cubic GaN, under biaxial strain of +1.2% in the (110) plane by DFT (PBEsol) → static k value 10.8 [expt.: unstrained GaN (zincblende, F-43m): static permittivity = 9.3]
Sc$_2$SrO$_4$ (space group Cmcm) by DFT (PBEsol) → static k value 22.3